According to PET-OMAD-S (machine-learned potential), TiTaMoSi6 in No. 3 has a volume per atom of 14 Å3/atom.
According to EAM (force field), MoCuAl4 in I4/mmm has a volume per atom of 20 Å3/atom.